{"compound": "brownmillerite In₂Sr₂O₅", "method": "r²SCAN", "calculated hydrostatic band-gap deformation potential (∂Eg/∂ ln V) [eV]": -1.41, "band gap pressure coefficient [meV per GPa]": 12.8, "calculated dE_g^dir/d ln V [eV]": -1.41}
{"compound": "Hf(CN2)2", "space_group": "Pbcn", "method": "r²SCAN", "calculated hydrostatic band-gap deformation potential (∂Eg/∂ ln V) [eV]": -3.56, "band gap pressure coefficient [meV per GPa]": 201.5, "calculated dE_g^dir/d ln V [eV]": -3.56}
{"compound": "orthorhombic Cs₂Te₃", "space_group": "Cmc2₁, #36", "method": "r2SCAN+rVV10", "calculated hydrostatic band-gap deformation potential (∂Eg/∂ ln V) [eV]": -0.03, "band gap pressure coefficient [meV per GPa]": 1.9}
{"compound": "Si2BP", "space_group": "I-42d", "method": "r²SCAN", "calculated hydrostatic band-gap deformation potential (∂Eg/∂ ln V) [eV]": 1.91, "band gap pressure coefficient [meV per GPa]": -15.2, "calculated dE_g^dir/d ln V [eV]": 1.91}